{"compound": "Ba3LaScS6", "space_group": "R-3c, #167", "method": "r2SCAN+rVV10", "shear modulus of elasticity [GPa]": 32.7, "Young modulus [GPa]": 81.7, "Poisson's ratio": 0.25, "D_calc [g/cm³]": 4.37, "B [GPa]": 53.6, "universal anisotropy factor A_U": 0.21}
{"compound": "double perovskite Cs2AgAsCl6", "space_group": "Fm-3m", "method": "r2SCAN+rVV10", "mean atomic volume [Å3/atom]": 27.7}
{"compound": "PbPa2Se6", "space_group": "P-31m, #162", "method": "r2SCAN+rVV10", "Pb 6s electron count per atom (filled states)": 1.9, "VBM-referenced center of mass of the occupied Pb 6s partial DOS [eV]": -7.62, "Pb 6p electron count per atom (filled states)": 1.5, "Pa 6d electron count per atom (filled states)": 2.7, "Pa 5f electron count per atom (filled states)": 1.6, "VBM-referenced center of mass of the occupied Pa 5f partial DOS [eV]": -1.60}
{"compound": "Ba2LaIrO6", "space_group": "Fm-3m, #225", "method": "DFT-r2SCAN", "mean Bader charge on barium atoms [e]": 1.59, "mean Bader charge on lanthanum atoms [e]": 2.04, "mean Bader charge on iridium atoms [e]": 2.07, "mean Bader charge on oxygen atoms [e]": -1.22}
{"compound": "C12H13N5O2S", "space_group": "P-1, #2", "method": "r2SCAN+rVV10", "N 2p electron count per atom (filled states)": 3.5, "VBM-referenced center of mass of the occupied N 2p partial DOS [eV]": -5.20, "S 3p electron count per atom (filled states)": 4.3, "VBM-referenced center of mass of the occupied S 3p partial DOS [eV]": -1.39}
{"compound": "La2Pd6BSb", "space_group": "R-3m, #166", "method": "DFT-r2SCAN", "E_f [eV atom⁻¹]": -0.79}
{"compound": "La3PdN", "space_group": "P2/m", "method": "r2SCAN+rVV10", "minimum lanthanum–nitrogen bond distance d_min [angstrom]": 2.54, "minimum lanthanum–palladium bond distance d_min [angstrom]": 2.93}
{"compound": "Sr2GeTe2S2", "space_group": "P2_1/m, #11", "method": "r2SCAN+rVV10 shifted to the HSE06 gap", "long-wavelength limit of the optical refractive index n_∞": 2.60, "high-frequency dielectric constant ε_∞": 6.77, "index of refraction n for 589 nm light": 3.01, "optical birefringence (λ → ∞)": 0.369, "birefringence value (Δn) at λ = 589 nm": 0.903, "photon energy at which the direct absorption coefficient reaches 1 μm⁻¹ [eV]": 1.95}
{"compound": "CuGaF6", "space_group": "C2/m", "method": "DFT-HSE06", "computed VBM–CBM gap [eV]": 3.89}
{"compound": "Pd2AuBi", "space_group": "P4/mmm", "method": "DFT-HSE06", "computed VBM–CBM gap [eV]": 0.00}
{"compound": "Ba2Ni(PO4)2", "space_group": "P2_1/c, #14", "method": "DFT-HSE06", "magnitude of the largest Ni magnetic moment within atomic spheres [μ_B]": 1.74}
{"compound": "LiPa2O5", "space_group": "C2/c", "method": "DFT-r2SCAN", "E_f [eV atom⁻¹]": -3.52}